{"compound": "non-crystalline ZrO2 layer over a non-crystalline SiO2 underlayer", "system": "O atom (bonded to 2 Si at 1.70 to 1.73 Å and 1 Zr at 2.31 Å; 3.8 Å from the defect's centre; 0.2 Å into the amorphous ZrO2 from the interface) at an O vacancy (charge +2; 3.1 Å into the amorphous SiO2 from the interface) in a stack", "method": "HSE06 ΔSCF", "remark": "atoms' shifts narrowly missed their lab check; one small model of the interface", "core-level O 1s binding-energy shift (relative to the same atom without the defect) [eV]": 1.83}
{"compound": "Ti-substituted wurtzite ZnO (cation-site fraction 4.17%) with compensating cation vacancies (cation-site fraction 4.17%)", "system": "zero external stress, single Zn44Ti2O48 SQS cell, lowest-lying free (unconstrained) switching path found, 48-f.u. cell", "method": "HSE06 on r2SCAN+rVV10 geometries", "remark": "not checked against measurements", "switching barrier [meV per formula unit]": 34.2}